the transition state of the gas-phase ligand exchange SiH2I2 + BBr3 → SiHBrI2 + BHBr2, singlet path
functional: ωB97X-D3(BJ)
interatomic distance R(B-H) of the incipient bond: 1.29 Å
MBO(B···H) for the bond being formed: 0.48